Calculated properties

* BaYPt2P2 in P-3m1, neutral Y vacancy defect (VY), periodic cell with 24 atoms: HSE06 mean density of states in a window of roughly ±0.4 eV centred on EF 0.382 states/eV per atom
* Nb2Ru2Al in C2/m: HLE17 mean density of states in a window of roughly ±0.4 eV centred on EF 0.887 states/eV per atom